Q: What does r²SCAN+rVV10 give for the band of the antisymmetric C-H stretch of CH3 bonded to N (the lower in wavenumber of 2 such; 4 modes per cell) at the reacting site after the step O-SiMe3* + SiH(NMe2)3 → O-SiH(NMe2)2* + SiMe3(NMe2) (earlier: SiMe3(NMe2) binds at O-H and loses NMe2 as HNMe2) on α-cristobalite SiO₂(101) with a single-silanol density of 4.9 nm⁻² (cell covering 1.6 square nanometres) (remark: the product may have lower forms)?
A: The mean length of the bonds involved in the stretch is 1.097 angstrom and the longitudinal interatomic force constant (Cartesian IFC) of the bond is 28.5 eV/Å².

Task: estimate the rev-vdW-DF2 result for the band of the C-C stretch of CH3 bonded to C (2 modes per cell) at the reacting site before the step ZnEt* → Zn* + Et* (earlier: ZnEt2 dissociates at its bond to Et) on bare Ir(111) (1.0 nm² cell).
Answer: mean length of the bonds involved in the stretch 1.523 angstrom

Task: estimate the DFT-PBEsol result for the band of the O-H stretch of hydrogen-bonded OH bonded to Ga and In (the higher in wavenumber of 2 such; one mode per cell) at the reacting site before the step O-H* + O-SiH2(NEt2)* → (O)2SiH2* + HNEt2 (earlier: SiH2(NEt2)2 binds at O-H and loses NEt2 as HNEt2) on amorphous InGaZnO₄ with a surface OH density of 6.9 nm⁻² (cell covering 1.2 square nanometres) (remark: one small patch, and a learned potential made the glass).
Answer: mean length of the bonds involved in the stretch 0.999 angstrom

Q: What does DFT-PBEsol give for the band of the symmetric P-H stretch of PH2 bonded to Ge (one mode per cell) at the reacting site after the step PH3(g) → PH2* + H* (at the two atoms of one dimer (bare Ge and bare Ge)) on pristine Ge(001)(2×1) (cell covering 2.6 square nanometres) (remark: the product may have lower forms)?
A: The mean length of the bonds involved in the stretch is 1.438 angstrom.

Task: estimate the DFT-PBEsol result for the band of the antisymmetric N-H stretch of NH2 bonded to Si (one mode per cell) at the reacting site before the step N-H* + N-Hf(NH2)3* → (N)2Hf(NH2)2* + NH3 (earlier: HfCl4 binds at N-H and loses Cl as HCl, then NH3 replaces the grafted group's Cl with NH2, releasing HCl (three times)) on β-Si3N4(0001) with 6.0 NH2 and 6.0 NH per nm² (1.5 nm² cell).
Answer: mean length of the bonds involved in the stretch 1.023 angstrom

Task: estimate the rev-vdW-DF2 result for the band of the Si-H stretch of SiH bonded to three Si (5 modes per cell) at the reacting site before the step Si-H* + MoOCl4 → Si-MoOCl3* + HCl on H–Si(100)(2×1) with one Si–H bond per dimer atom (cell covering 1.2 square nanometres).
Answer: mean length of the bonds involved in the stretch 1.505 angstrom

Task: estimate the rev-vdW-DF2 result for the band of the antisymmetric C-H stretch of CH3 bonded to N (the higher in wavenumber of 2 such; 9 modes per cell) at the reacting site after the step Ti(NMe2)4 → Ti(NMe2)3* + NMe2* on Ru(0001), with a quarter layer of O in hcp hollows (2×2) (1.0 nm² cell) (remark: the product may have lower forms).
Answer: mean length of the bonds involved in the stretch 1.104 angstrom

Q: What does rev-vdW-DF2 give for the band of the antisymmetric C-H stretch of CH3 bonded to C (2 modes per cell) at the reacting site after the step O-H* + Ru(EtCp)(dmpd) → O-Ru(EtCp)* + Hdmpd (dmpd = 2,4-dimethylpentadienyl) on hydroxylated m-HfO₂(1̄11) surface (OH coverage: 2.3 nm⁻² terminal, 2.3 nm⁻² bridging) (cell covering 1.3 square nanometres) (remark: the product may have lower forms)?
A: The mean length of the bonds involved in the stretch is 1.101 angstrom.